First-principles data

When an O atom (bonded to 1 In and 2 Ga; 3.48 Å from the defect) at an O vacancy (charge 0; the missing O was bonded to 1 In and 1 Ga; nearest metals In at 1.6 Å, Ga at 1.6 Å, In at 3.2 Å, Zn at 3.6 Å and Ga at 3.8 Å) in amorphous InGaZnO4 of low density (4.75 g/cm³) is calculated with HSE06 on r2SCAN geometries (remark: such values missed their lab check; a learned potential made the glass), the NQCC C_Q for ¹⁷O is 5.79 MHz.